Calculations on Mo3Si3Tc2 [P63/mcm] with r²SCAN (remark: the magnetic order is undecided) yield a max. atomic moment of 0.17 Bohr magnetons, a saturation magnetic polarisation Js of 0.09 T, an absolute DOS spin polarization at EF of 14 % and an energy by which FM order is favored over the best competing order of 1 meV per magnetic atom.
Calculations on BaNi4O8 [R-3m] with r2SCAN+U yield a max. atomic moment of 1.67 Bohr magnetons, a saturation magnetic polarisation Js of 0.00 T and an energy by which FM order is favored over the best competing order of -2 meV per magnetic atom.